Calculated properties

Compound  Space group  Functional  Remark  Energy of mixing from ZnTe and HgTe in the P6422 structure [meV/atom]
ZnHg2Te3  No. 24  PET-OMat-S (machine-learned potential)  doubtful: the cell and its end members may not have kept one structure  9.955